DFT results

- gaseous OsOF4⁻, doublet, anion of: tetrafluorooxoosmium: ωB97X-D3(BJ) largest ∠F–Os–O 116 °